First-principles data

With HSE, we obtain for Mg on Zn's site next to a vacancy of Zn in InGaZnO4 (P2/m) (Ga and Zn ordered in rows, charge -1, spin 1/2, about C1 symmetry, nucleus: Zn with 4 O at 1.97 to 1.99 Å, 1.99 Å from the atom with the most spin) (remark: this charge is never the stable one; the isotropic part lacks core polarization) a zinc-67 hyperfine interaction along the principal axis of weakest coupling of -14.3 MHz, a middle ⁶⁷Zn A-tensor principal value (ordered by magnitude) of -14.7 MHz and a ⁶⁷Zn principal hyperfine coupling constant (largest in magnitude) of -17.9 MHz. With HSE, we obtain for Zn(Al) in α-aluminum oxide (R-3c, no. 167) (charge 0, spin 1/2, about C1 symmetry, nucleus: Zn with 6 O at 1.92 to 2.12 Å, part of the defect, 2.08 Å from the atom with the most spin) (remark: the isotropic part lacks core polarization) a zinc-67 hyperfine interaction along the principal axis of weakest coupling of -28.3 MHz, a middle ⁶⁷Zn A-tensor principal value (ordered by magnitude) of -73.7 MHz and a ⁶⁷Zn principal hyperfine coupling constant (largest in magnitude) of -87.8 MHz. With HSE, we obtain for the N(O)–V(Zn) complex in wurtzite zinc oxide (charge +1, spin 1, about C1 symmetry, nucleus: Zn with 3 O at 1.92 to 1.95 Å and 1 N at 2.14 Å, 2.14 Å from the atom with the most spin) (remark: the isotropic part lacks core polarization) a zinc-67 hyperfine interaction along the principal axis of weakest coupling of 14.3 MHz, a middle ⁶⁷Zn A-tensor principal value (ordered by magnitude) of 14.7 MHz and a ⁶⁷Zn principal hyperfine coupling constant (largest in magnitude) of 23.8 MHz. Calculations on the Zn(Si)–Zn(Si) complex in diamond cubic silicon (charge 0, spin 1, about D3d symmetry, nucleus: Zn with 3 Si at 2.38 Å and 1 Zn at 2.80 Å, part of the defect, 2.38 Å from the atom with the most spin, mean of 2 alike) with HSE (remark: the ground state is unsure; probably depends on the cell's size; the isotropic part lacks core polarization) yield a zinc-67 hyperfine interaction along the principal axis of weakest coupling of -12.8 MHz, a middle ⁶⁷Zn A-tensor principal value (ordered by magnitude) of -12.8 MHz and a ⁶⁷Zn principal hyperfine coupling constant (largest in magnitude) of -22.3 MHz.